Simulation summary

rev-vdW-DF2//r2SCAN+rVV10 run on H/Si(110), reaction SiHCl(g) + H* → SiH2Cl* (insertion in a surface bond) at a surface Si atom, 1.25 nm² surface cell (remark: not checked against measurements) finished: reactant adsorption energy (negative if bound) = -0.69 eV, reaction energy relative to the separated reactants = -2.18 eV